{"compound": "reaction of Al(C2H5)* with H* forming Al* and C2H6* on Al/Ni-terminated NiAl(110)", "method": "RPBE//rev-vdW-DF2", "remark": "this method puts whole depositions too far uphill", "reaction energy (each species adsorbed separately) [eV]": 0.54}